RhTe2 in R-3m | r²SCAN, for the best-conducting or the mean polarisation (remark: above a zero of ε1 at 1.46 eV that is too damped to count) | lowest plasmon energy ħω_p (highest-conductivity or averaged polarization) 18.96 eV
LuMg2S3 in P-3m1 | r²SCAN+rVV10 | mass per unit volume 4.90 g/cm³ | energy relative to competing phases 81 meV/atom | cohesive energy (E_coh) 4.68 eV/atom | DOS at the Fermi level 0.19 per eV per atom
LaAl3Si3 in R-3 | HSEsol | magnetic moment 0.0 μ_B/atom
Tc5Si3(1 0 1) slab in I4/mcm | r2SCAN | workfunction 4.8 eV